r2SCAN gives ordered Hf0.5Ti0.5NiSi [Amm2] a distance from Ti to its farthest first-shell neighbor of 2.700 Å.

HSE06 predicts that Nb3P4 [Immm] has a calculated band gap of 0.00 eV.

r2SCAN gives Pt3AgCd2 [P4/mmm] a density of states within about 0.2 eV of the Fermi energy of 0.310 states/eV per atom.

r2SCAN+rVV10 gives H4FeO2Cl2 [C2/m] a maximum site-projected spin moment of 3.630 Bohr magnetons.